Within transition-state theory on optB88-vdW//r2SCAN+rVV10, dichlorobis(cyclopentadienyl)hafnium adsorbed on a full inhibitor layer of butanethiol (bound by BuSH → C4H9S* + ½ H2; 6.1 per nm²) on bare Cu(111) slab (A = 1.48 nm², P = 10 Pa) (remark: not checked against measurements; with estimated vibrations) is found to have a log10(θ) at adsorption-desorption equilibrium for the intact molecule, 250 °C, reactions ignored of -8.4.

Within transition-state theory on r2SCAN+rVV10, butyltrihydroxysilane adsorbed on amorphous SiO2 with 4.1 OH per nm² (1.45 nm² cell, gas at 10 Pa) (remark: not checked against measurements; one patch of a glass that a learned potential made; the slab has a lower form) is found to have a log10(θ) at adsorption-desorption equilibrium for the intact molecule, 250 °C, reactions ignored of -3.6.

Tricarbonyl(1,3-cyclohexadiene)ruthenium adsorbed on a full inhibitor layer of 3-hexyne (bound by hexyne → C6H9* + ½ H2; 3.2 per nm²), less one molecule per cell, on bare Ru(0001) slab (A = 1.57 nm², P = 10 Pa) was studied in transition-state theory on r2SCAN+rVV10 (remark: not checked against measurements; it binds more strongly between the inhibitors; with estimated vibrations), where its log10(θ) at adsorption-desorption equilibrium for the intact molecule, 250 °C, reactions ignored equals -9.3.

HfCl4 adsorbed on a full inhibitor layer of acetylacetone (enol) (bound by Hacac + OH* → C5H7O2* + H2O; 2.0 per nm²), less one molecule per cell, on a-TiO₂ (4.1 OH/nm²) (A = 1.46 nm², P = 10 Pa) was studied in transition-state theory on optB88-vdW//r2SCAN+rVV10 (remark: not checked against measurements; a better pose may have been missed; one patch of a glass that a learned potential made; with estimated vibrations), where its log10(θ) at adsorption-desorption equilibrium for the intact molecule, 250 °C, reactions ignored equals 0.0.

Within transition-state theory on optB88-vdW//r2SCAN+rVV10, C6H6 adsorbed on bare W(110) slab (A = 1.13 nm², P = 10 Pa) (remark: not checked against measurements) is found to have a log10(θ) at adsorption-desorption equilibrium for the intact molecule, 250 °C, reactions ignored of 0.0.

Within transition-state theory on r2SCAN+rVV10, bis(cyclopentadienyl)ruthenium adsorbed on hydroxylated ZrO₂(1̄11) in the monoclinic phase, with 4.5 bridging OH/nm² (A = 1.33 nm², P = 10 Pa) (remark: not checked against measurements) is found to have a log10(θ) at adsorption-desorption equilibrium for the intact molecule, 250 °C, reactions ignored of -5.1.

1,3-diisopropylimidazol-2-ylidene adsorbed on a-Al₂O₃ (7.2 OH/nm²) (A = 2.22 nm², P = 10 Pa) was studied in transition-state theory on HSE06-D3(BJ)//r2SCAN+rVV10 (remark: not checked against measurements; one patch of a glass that a learned potential made; the slab has a lower form), where its log10(θ) at adsorption-desorption equilibrium for the intact molecule, 250 °C, reactions ignored equals 0.0.

Within transition-state theory on rev-vdW-DF2//r2SCAN+rVV10, diethylzinc adsorbed on a full inhibitor layer of aniline (bound by aniline → C6H6N* + ½ H2; 2.6 per nm²), less one molecule per cell, on bare Mo(110) slab (A = 1.54 nm², P = 10 Pa) (remark: not checked against measurements; with estimated vibrations) is found to have a log10(θ) at adsorption-desorption equilibrium for the intact molecule, 250 °C, reactions ignored of 0.0.

HfI4 adsorbed on a full inhibitor layer of bis(dimethylamino)dimethylsilane (bound by SiMe2(NMe2)2 + H* → SiC4H12N* + C2H7N; 1.7 per nm²), less one molecule per cell, on amorphous HfO2 with 6.7 OH per nm² (1.19 nm² cell, gas at 10 Pa) was studied in transition-state theory on r2SCAN+rVV10 (remark: not checked against measurements; one patch of a glass that a learned potential made; with estimated vibrations), where its log10(θ) at adsorption-desorption equilibrium for the intact molecule, 250 °C, reactions ignored equals -3.1.

MoF6 adsorbed on TiN(100) (clean surface) (A = 1.16 nm², P = 10 Pa) was studied in transition-state theory on rev-vdW-DF2//r2SCAN+rVV10 (remark: not checked against measurements; a structure isn't fully relaxed), where its log10(θ) at adsorption-desorption equilibrium for the intact molecule, 250 °C, reactions ignored equals 0.0.

Within transition-state theory on r2SCAN+rVV10, dichlorobis(cyclopentadienyl)hafnium adsorbed on H-passivated Si(100)-2×1 with each dimer atom bonded to one H (A = 1.18 nm², P = 10 Pa) (remark: not checked against measurements) is found to have a log10(θ) at adsorption-desorption equilibrium for the intact molecule, 250 °C, reactions ignored of -9.1.

Within transition-state theory on HSE06-D3(BJ)//r2SCAN+rVV10, MoO2Cl2 adsorbed on a full inhibitor layer of aniline (bound by aniline + OH* → C6H6N* + H2O; 4.3 per nm²), less one molecule per cell, on amorphous InGaZnO4 with 6.9 OH per nm² (1.16 nm² cell, gas at 10 Pa) (remark: not checked against measurements; one patch of a glass that a learned potential made; the slab has a lower form; with estimated vibrations) is found to have a log10(θ) at adsorption-desorption equilibrium for the intact molecule, 400 °C, reactions ignored of -4.7.

Within transition-state theory on ωB97M-V//r2SCAN+rVV10, (1-ethyl-1,4-cyclohexadiene)(ethylbenzene)ruthenium adsorbed on amorphous Si₃N₄ surface with 4.3 NH₂ nm⁻² and 4.3 NH nm⁻² (A = 1.16 nm², P = 10 Pa) (remark: not checked against measurements; crowded by its periodic images; one patch of a glass that a learned potential made; the slab has a lower form) is found to have a log10(θ) at adsorption-desorption equilibrium for the intact molecule, 250 °C, reactions ignored of -4.2.

Bis(dimethylamino)dimethylsilane adsorbed on native oxide of molybdenum, modeled as amorphous MoO₃ with 4.1 OH per nm² (A = 1.46 nm², P = 10 Pa) was studied in transition-state theory on HSE06-D3(BJ)//r2SCAN+rVV10 (remark: not checked against measurements; an electron probably moves on adsorption; one patch of a glass that a learned potential made; the adsorbed molecule is an ion), where its log10(θ) at adsorption-desorption equilibrium for the intact molecule, 250 °C, reactions ignored equals -6.1.

MoO2Cl2 adsorbed on a full inhibitor layer of bis(dimethylamino)dimethylsilane (bound by SiMe2(NMe2)2 + 2 H* → SiC4H13N* + C2H7N; 2.0 per nm²), less one molecule per cell, on amorphous WO₃ with 4.1 OH/nm² (model of the native oxide on W) (A = 1.46 nm², P = 10 Pa) was studied in transition-state theory on optB88-vdW//r2SCAN+rVV10 (remark: not checked against measurements; one patch of a glass that a learned potential made; with estimated vibrations), where its log10(θ) at adsorption-desorption equilibrium for the intact molecule, 400 °C, reactions ignored equals -3.9.

Within transition-state theory on optB88-vdW//r2SCAN+rVV10, tricarbonyl(trimethylenemethane)ruthenium adsorbed on a full inhibitor layer of bis(dimethylamino)dimethylsilane (bound by SiMe2(NMe2)2 + H* → SiC4H12N* + C2H7N; 1.9 per nm²), less one molecule per cell, on Ru(0001) surface covered by disordered RuO₂ with 3.8 OH/nm² (Ru native-oxide model) (A = 1.57 nm², P = 10 Pa) (remark: not checked against measurements; its electronic state is in doubt; one patch of a glass that a learned potential made; with estimated vibrations) is found to have a log10(θ) at adsorption-desorption equilibrium for the intact molecule, 250 °C, reactions ignored of -4.9.

Within transition-state theory on r2SCAN+rVV10, dichlorobis(cyclopentadienyl)hafnium adsorbed on bare C54-TiSi2(001) (1.57 nm² cell, gas at 10 Pa) (remark: not checked against measurements; the adsorbed molecule has a nearly broken bond; the slab has a lower form) is found to have a log10(θ) at adsorption-desorption equilibrium for the intact molecule, 250 °C, reactions ignored of 0.0.